crystal  symmetry  theory  result
monoclinic Mg17GaAl11  Cm, No. 8  MS2  net magnetic moment 0.00 μB/atom
RbCuHfTe3  Cmcm  r2SCAN+rVV10  calculated band gap 0.00 eV
orthorhombic SrZn2O3  Cmc2_1, No. 36  HSE06  calculated least direct gap 3.33 eV
rhombohedral EuY  R3m, No. 160  r2SCAN  bulk modulus 26 GPa